| compound | symmetry | theory | remark | highest-frequency Γ mode without LO–TO splitting [1/cm] |
|---|---|---|---|---|
| PbZrF6 | P2/c | r²SCAN+rVV10 | without LO-TO splitting | 554 |
| magnesium tantalum nitride (Mg₂TaN₃) | Imm2 | DFT (r2SCAN) | without LO-TO splitting | 709 |
| ISbTe | Pnma | r²SCAN+rVV10 | without LO-TO splitting | 177 |
| CdBeSiO4 | I-4 | DFT (r2SCAN) | without LO-TO splitting | 922 |
| CsV3O6(SeO3)(TeO3) | P63 | DFT (r2SCAN) | without LO-TO splitting | 969 |
| BiIO | I4/mmm | r²SCAN+rVV10 | without LO-TO splitting | 466 |
| potassium selenide (K₂Se₅) | Cmcm | r²SCAN+rVV10 | without LO-TO splitting | 258 |
| potassium strontium chloride (K₂SrCl₄) | I4̄2d | r²SCAN+rVV10 | without LO-TO splitting | 208 |
| rubidium tungsten oxide (Rb₂W₂O₇) | P2₁/c | DFT (r2SCAN) | without LO-TO splitting | 913 |
| I₂Pb₃Te₂ | C2/m | r²SCAN+rVV10 | without LO-TO splitting | 116 |
| Pb2TmSbO6 | R-3 | DFT (r2SCAN) | without LO-TO splitting | 751 |
| cesium hafnium fluoride (CsHfF₅) | Cmm2 | DFT (r2SCAN) | without LO-TO splitting | 597 |